Computed values

scalar-relativistic Hartree-Fock predicts that the isolated neutral N–O diatomic system (lowest electronic state found, relative to the separate atoms) (remark: not checked against measurements) has an interaction energy at a separation of 0.25 Å of 867.5 eV, an interaction energy at a separation of 0.3 Å of 601.9 eV, an interaction energy at a separation of 0.35 Å of 432.2 eV, an interaction energy at a separation of 0.4 Å of 306.8 eV, an interaction energy at a separation of 0.45 Å of 215.6 eV and an interaction energy at a separation of 0.5 Å of 150.1 eV. scalar-relativistic PBE0 predicts that the isolated neutral B–Sc diatomic system (lowest electronic state found, relative to the separate atoms) (remark: not checked against measurements) has an interaction energy at a separation of 1.4 Å of 2.236 eV, an interaction energy at a separation of 1.5 Å of 0.900 eV, an interaction energy at a separation of 1.6 Å of 0.019 eV and an interaction energy at a separation of 1.8 Å of -1.613 eV.